Formula	Symmetry	Case	Theory	Result
wakefieldite (YVO₄)	-	W substitutional on Y (W_Y), 1 in 6	DFT (PBEsol)	lattice constant a 6.980 Å; lattice constant c 6.266 Å; change in volume per atom -3.218 %
HfTa2C2	Immm	(010) surface, 6.5 Å film	WC	work function 3.42 eV